{"compound": "hexagonal VSiC2", "space_group": "P6_3mc, No. 186", "method": "PET-MAD-S 1.6 (machine-learned potential)", "polycrystalline shear modulus in the Voigt-Reuss-Hill approximation [GPa]": 105.6, "isotropic Young's modulus in the Voigt–Reuss–Hill (VRH) scheme [GPa]": 272.5, "C11 [GPa]": 386.1, "C12 [GPa]": 123.2, "C13 [GPa]": 135.6, "C33 [GPa]": 391.2}
{"compound": "Janus SnSSe", "space_group": "P3m1", "method": "PBE+D3(BJ)", "polycrystalline shear modulus in the Voigt-Reuss-Hill approximation [GPa]": 21.26, "isotropic Young's modulus in the Voigt–Reuss–Hill (VRH) scheme [GPa]": 53.12, "C11 [GPa]": 113.2, "C12 [GPa]": 30.75, "C13 [GPa]": 15.59}
{"compound": "tetragonal Al2NP", "space_group": "P-4m2, No. 115", "method": "PET-OMAD-S (machine-learned potential)", "polycrystalline shear modulus in the Voigt-Reuss-Hill approximation [GPa]": 65.54, "isotropic Young's modulus in the Voigt–Reuss–Hill (VRH) scheme [GPa]": 167.0, "C11 [GPa]": 231.0, "C12 [GPa]": 44.10, "C13 [GPa]": 95.36, "C33 [GPa]": 174.9}
{"compound": "Mo4SSe3Te4", "space_group": "P3m1", "method": "PET-OMat-S+D3(BJ) (machine-learned potential)", "polycrystalline shear modulus in the Voigt-Reuss-Hill approximation [GPa]": 32.66, "isotropic Young's modulus in the Voigt–Reuss–Hill (VRH) scheme [GPa]": 81.39, "C11 [GPa]": 151.1, "C12 [GPa]": 48.21, "C13 [GPa]": 16.48, "C33 [GPa]": 66.61}